- ZnGa5O8 in F-43m: DFT-r2SCAN least plasma energy over polarisations 2.99 eV, ratio of the second-greatest to the greatest of the three principal plasma energies 1, share of sunlight that a flat surface absorbs 72 %, transmittance of daylight through a film 10 nm thick 94 %, plasmonic quality −ε1/ε2 at 633 nm 0.00, reflectance at 633 nm 12 %
- Zn2SnSeSCl4 in Pcca: DFT-HSE06 calculated band gap 2.31 eV
- LiSi2P3 in Cmc21: DFT-HSE06 energy of formation -0.36 eV/atom
- 8H-silicon carbide: an optimally tuned hybrid (PBE-based) calculated excess of the least direct gap over the band gap, by the optimally tuned hybrid 1.20 eV, tuned share of exact exchange at short range 26.1 %, spread of the Wannier function that it's tuned on 2.07 Å²
- Cs2NaAs3O9 in P21/c: DFT-r2SCAN electronic permittivity by r2SCAN 2.63
- Gd2Ta2O5N2 in I4122: DFT-r2SCAN volume 12.9 Å³/atom
- (SOF3)(BF4) in R3m, (01-12)-oriented surface: r2SCAN+rVV10 surface energy 0.19 J/m2
- MgAl2GeAs4 in I-4: r2SCANh energy of formation -0.48 eV/atom